Q: What does MACE-MPA-0 (machine-learned potential) give for orthorhombic Sr2LaNbO6 (Amm2, #38)?
A: The min. optical phonon freq. at Γ (imag. as negative) is -86.36 cm^-1.

Q: What does PET-MAD-S 1.6 (machine-learned potential) give for rhombohedral GaInPSb (R3m, #160) (-0.8% [0001] uniaxial strain)?
A: The min. optical phonon freq. at Γ (imag. as negative) is 50.27 cm^-1.

Task: estimate the PET-OMat-S (machine-learned potential) result for MgCdGe2O4 (R3m).
Answer: min. optical phonon freq. at Γ (imag. as negative) -82.77 cm^-1

Task: estimate the PET-OMAD-S (machine-learned potential) result for monoclinic InSc4AlSb6 (Cm, #8).
Answer: min. optical phonon freq. at Γ (imag. as negative) 19.52 cm^-1

Q: What does PET-OMat-S (machine-learned potential) give for orthorhombic AuCu2Sn (Pmmn, #59)?
A: The min. optical phonon freq. at Γ (imag. as negative) is 39.89 cm^-1.

Task: estimate the PBE result for monoclinic YAlGa2N4 (Pm, #6).
Answer: min. optical phonon freq. at Γ (imag. as negative) 111.8 cm^-1 and average high-frequency dielectric constant 6.175

Q: What does MACE-MPA-0 (machine-learned potential) give for hexagonal TlGeN2 (P6_3/mmc, #194)?
A: The min. optical phonon freq. at Γ (imag. as negative) is -97.81 cm^-1.

Task: estimate the PET-OMat-S (machine-learned potential) result for orthorhombic ZrTaSi4 (F222, #22).
Answer: min. optical phonon freq. at Γ (imag. as negative) 147.7 cm^-1

Task: estimate the r2SCAN result for tetragonal HZO (P-4m2, #115).
Answer: min. optical phonon freq. at Γ (imag. as negative) 77.33 cm^-1

Task: estimate the AM05 result for a 2D form of In2SeS.
Answer: min. optical phonon freq. at Γ (imag. as negative) 39.38 cm^-1

Task: estimate the CHGNet 0.3.0 (machine-learned potential) result for WC-type molybdenum phosphide ([1-100], [11-20] shear strain component = +3.38%).
Answer: min. optical phonon freq. at Γ (imag. as negative) 258.4 cm^-1

Q: What does SevenNet-0 (machine-learned potential) give for wurtzite gallium arsenide (P6_3mc, #186) (-2.4% [1-100] uniaxial strain)?
A: The min. optical phonon freq. at Γ (imag. as negative) is 65.01 cm^-1.

Task: estimate the GFN1-xTB (tight binding) result for trigonal Ga4Al2P3As3 (P3m1, #156).
Answer: min. optical phonon freq. at Γ (imag. as negative) 38.25 cm^-1

Task: estimate the PBE result for 2H-gallium phosphide.
Answer: min. optical phonon freq. at Γ (imag. as negative) 74.77 cm^-1

Q: What does SevenNet-0 (machine-learned potential) give for ZrN (P63/mmc) (-1% uniaxial strain along [0001])?
A: The min. optical phonon freq. at Γ (imag. as negative) is 83.08 cm^-1.

Task: estimate the PBE result for tetragonal Li6PAs (P4/mmm, #123).
Answer: min. optical phonon freq. at Γ (imag. as negative) 61.60 cm^-1

Q: What does MACE-MPA-0 (machine-learned potential) give for InGaBN3 (Cm)?
A: The min. optical phonon freq. at Γ (imag. as negative) is -322.5 cm^-1.

Q: What does r2SCAN give for orthorhombic thorium dioxide (Pnma, #62)?
A: The min. optical phonon freq. at Γ (imag. as negative) is 60.42 cm^-1, the average high-frequency dielectric constant is 5.000 and the directionally averaged long-wavelength refractive index is 2.236.
In the lab, ThO2 (Fm-3m) shows an electronic permittivity of 4.3 (square of refractive index above lattice frequencies) and a refractive index of 2.1113 (at 589 nm).

Q: What does GFN1-xTB (tight binding) give for 2H-germanium (biaxial ε_∥ = -0.8%, (10-10) plane)?
A: The min. optical phonon freq. at Γ (imag. as negative) is 47.61 cm^-1.

Task: estimate the SevenNet-l3i5 (machine-learned potential) result for monoclinic LaScSi2O7 (C2, #5).
Answer: min. optical phonon freq. at Γ (imag. as negative) 75.86 cm^-1

Task: estimate the PBEsol result for NiAs-type MgTe (P63/mmc).
Answer: min. optical phonon freq. at Γ (imag. as negative) 94.09 cm^-1, average high-frequency dielectric constant 9.041 and directionally averaged long-wavelength refractive index 3.007

Q: What does MACE-MPA-0 (machine-learned potential) give for orthorhombic AuAg2Sb3 (Fmm2, #42)?
A: The min. optical phonon freq. at Γ (imag. as negative) is -33.41 cm^-1.

Q: What does PBE give for Ta2SiC (P4/mmm)?
A: The min. optical phonon freq. at Γ (imag. as negative) is -28.04 cm^-1.

Q: What does GFN1-xTB (tight binding) give for Si2GeSn (P3m1) (-3% biaxial strain in the (0001) plane)?
A: The min. optical phonon freq. at Γ (imag. as negative) is 33.81 cm^-1.

Q: What does PBE give for hexagonal gallium nitride (P6_3/mmc, #194)?
A: The min. optical phonon freq. at Γ (imag. as negative) is -354.6 cm^-1.

Task: estimate the PET-OMat-S (machine-learned potential) result for In5NP3As (Cm).
Answer: min. optical phonon freq. at Γ (imag. as negative) 46.39 cm^-1

Task: estimate the SevenNet-l3i5 (machine-learned potential) result for tetragonal Sc2TiAlO6 (P4/mmm, #123).
Answer: min. optical phonon freq. at Γ (imag. as negative) -343.5 cm^-1

Q: What does SevenNet-l3i5 (machine-learned potential) give for rhombohedral PbAl2SnO6 (R32, #155)?
A: The min. optical phonon freq. at Γ (imag. as negative) is -203.8 cm^-1.

Q: What does r2SCAN give for D022 vanadium trialuminide (I4/mmm, #139) (under biaxial strain of +3.6% in the (001) plane, other dimensions fixed)?
A: The min. optical phonon freq. at Γ (imag. as negative) is 207.9 cm^-1.

Q: What does PET-MAD-S 1.6 (machine-learned potential) give for TaSi2 (Fddd)?
A: The min. optical phonon freq. at Γ (imag. as negative) is 114.2 cm^-1.

Task: estimate the GFN1-xTB (tight binding) result for trigonal Ti3CN2 (P-3m1, #164) (under biaxial strain of +1.5% in the (0001) plane, other dimensions fixed).
Answer: min. optical phonon freq. at Γ (imag. as negative) 112.9 cm^-1

Task: estimate the PBE result for NaBiS2 (R-3m) (-0.5% biaxial strain in the (0001) plane).
Answer: min. optical phonon freq. at Γ (imag. as negative) 83.51 cm^-1